Simulation summary

We ran HSE06 ΔSCF on r2SCAN+rVV10 geometries on a Mo atom (in F4Mo; bonded to 4 F, and to 3 O of the surface) of the adsorbed product of the step O-H* + O-MoF5* → (O)2MoF4* + HF (earlier: MoF6 binds at O-H and loses F as HF) on α-Al2O3 (0001) (hydroxylated, bridging OH: 15.3 nm⁻²) (0.73 nm⁻² coverage) (remark: its lab check passed, but had no case like this; its calibration, in a metal, may not carry over; the product may have lower forms; less sure, as electrons probably drifted into a level that the hole pulls down; functionals disagree widely; less sure for a transition metal in a compound) and found that its core-level Mo 3d5/2 binding energy (from the vacuum level of the adsorbate-free surface, calibrated to one measured line) is 238.86 eV.

We ran ωB97X-D3(BJ) on gaseous SiH2(OtBu)⁺ (singlet, cation of: (tert-butoxo)dihydridosilicon) and found that its zero-point energy is 3.910 eV.